According to r2SCAN, Ca₂AlSi₃H₂ (#115) has a formation energy of -0.34 eV atom⁻¹.

According to r2SCAN, TiSnSb (Fddd) has a ρ of 7.28 g/cm^3, an atomization energy per atom of 3.79 eV atom⁻¹ and a total DOS at the Fermi energy of 0.53 per eV per atom.